Computed values

Y<sub>4</sub>Mg [R-3m]; r²SCAN; width of hyperbolic range 0.00 eV; mean interband ε2 from 800 to 2500 nm 31
Na3AuTe2 [R-3c]; r²SCAN+rVV10; mean Bader basin volume (Na) 10.7 Å³; mean Bader basin volume (Au) 39.6 Å³; mean Bader basin volume (Te) 55.4 Å³
Rb<sub>2</sub>NbSBr<sub>5</sub> [I4mm]; r²SCAN+rVV10; electron mass (in the ab plane) 0.99 m_e
Li<sub>3</sub>Pb<sub>2</sub>NpSe<sub>6</sub> [C2/m]; r²SCAN+rVV10; formation energy -1.12 eV per atom
K<sub>2</sub>Sc<sub>2</sub>ZrTe<sub>6</sub> [C2/m]; r²SCAN+rVV10; distance to the next valence band 0.00 eV
Ca<sub>2</sub>Rh<sub>4</sub>Ga<sub>3</sub>Ge [P-4m2]; r²SCAN; states at the Fermi level 0.38 per eV per atom
Ti<sub>2</sub>As [Pnma]; r²SCAN; field gradient Vzz (As) 6.17 ×10²¹ V/m²; field gradient's asymmetry (As) 0.30; quadrupole coupling size (As) 46.4 MHz; highest NQR line (As) 23.6 MHz
Sr3Pt4Sb4 [Immm]; r²SCAN+rVV10; volume 25.4 Å³ per atom
Ho<sub>3</sub>Rh<sub>9</sub>Sn<sub>3</sub>Si<sub>2</sub> [P-62m]; r²SCAN; states at Fermi level with spin-orbit coupling 0.18 per eV per atom
Bi<sub>2</sub>(SO<sub>4</sub>)<sub>3</sub> [C2/c]; HSE06; calculated band gap 5.74 eV
Pd<sub>4</sub>Cu<sub>3</sub>Au<sub>2</sub> [C2/m]; r²SCAN; mean Bader basin volume (Pd) 15.3 Å³; mean Bader basin volume (Cu) 11.2 Å³; mean Bader basin volume (Au) 17.5 Å³
Ba<sub>3</sub>Ag<sub>3</sub>InTe<sub>6</sub> [Cmc2<sub>1</sub>]; r²SCAN+rVV10; hole mass (along a) 0.22 m_e; hole mass (along c) 1.1 m_e; hole mass (along b) 5.5 m_e
HfCoAl [P-62m]; r²SCAN; wavelength (dip in reflectance) 400 nm; reflectance (dip in reflectance) 50 %
Pd<sub>2</sub>Au<sub>2</sub>Zn<sub>5</sub> [P-1]; r²SCAN; absorption of a small sphere in water (400 to 700 nm) 22 μm²/μm³; absorption of a small sphere in water (700 to 1350 nm) 3.1 μm²/μm³
Er<sub>2</sub>Cu(SO<sub>4</sub>)<sub>2</sub>(TeO<sub>3</sub>)<sub>2</sub> [P-1]; r²SCAN+U; electrons per atom (filled shells, Te 5p) 1.9; band centre from the valence band top (filled shells, Te 5p) -3.98 eV; electrons per atom (filled shells, S 3p) 1.2; band centre from the valence band top (filled shells, S 3p) -6.58 eV; electrons per atom (filled shells, O 2p) 4.9; band centre from the valence band top (filled shells, O 2p) -2.92 eV
Sr<sub>3</sub>Au<sub>2</sub>Bi<sub>2</sub> [C2/m]; r²SCAN+rVV10; volume 31.1 Å³ per atom
K<sub>3</sub>MnO<sub>4</sub> [I-42m]; r²SCAN+U; electron mass (in the ab plane) 5.0 m_e; electron mass (along c) 11 m_e
Na<sub>2</sub>Ba<sub>4</sub>Tc<sub>2</sub>O<sub>11</sub> [Amm2]; r²SCAN; net magnetic moment 0.11 μB per atom
Cs<sub>4</sub>CdU<sub>3</sub>O<sub>12</sub> [Im-3m]; r²SCAN; field gradient Vzz (Cs) 3.72 ×10²¹ V/m²; field gradient's asymmetry (Cs) 0.00; quadrupole coupling size (Cs) 0.309 MHz; highest NQR line (Cs) 0.066 MHz; field gradient Vzz (Cd) 0.00 ×10²¹ V/m²; field gradient Vzz (U) 27.1 ×10²¹ V/m²
C<sub>22</sub>H<sub>18</sub>CuLu<sub>2</sub>N<sub>2</sub>O<sub>18</sub> [P-1]; r²SCAN+rVV10; nearest neighbours (H–O) 0.98 Å; nearest neighbours (H–C) 1.08 Å; nearest neighbours (C–O) 1.24 Å; nearest neighbours (N–C) 1.33 Å; nearest neighbours (C–C) 1.38 Å; nearest neighbours (N–Cu) 1.94 Å
Ho(OH)<sub>2</sub>Cl [P2<sub>1</sub>/m]; r²SCAN+rVV10; electrons per atom (filled shells, Cl 3p) 5.5; band centre from the valence band top (filled shells, Cl 3p) -1.47 eV
Y<sub>4</sub>PdPt<sub>3</sub> [Pm]; r²SCAN; interband ε2 (0.5 eV) 42; interband ε2 (0.75 eV) 43; interband ε2 (1 eV) 37; interband ε2 (1.25 eV) 25; interband ε2 (1.5 eV) 17; interband ε2 (2 eV) 12
Ba4AgSn [C2/c]; r²SCAN; magnetisation 0.011 T
Tl3WI2Br6 [P-1]; r²SCAN+U+rVV10; energy above hull 115 meV/atom; density 5.98 g/cm³